Computed values

| compound | symmetry | theory | result |
|---|---|---|---|
| KMgSbTe3 | P21/m | r2SCAN+rVV10 | energy of formation -0.74 eV per atom |
| C10H15ClN4O2S | P-1, #2 | r2SCAN+rVV10 | elastic constant (C24) -2.0 GPa; elastic constant (C25) -0.8 GPa; elastic constant (C26) 2.9 GPa; elastic constant (C34) 3.4 GPa; elastic constant (C35) -6.7 GPa; elastic constant (C36) -0.5 GPa |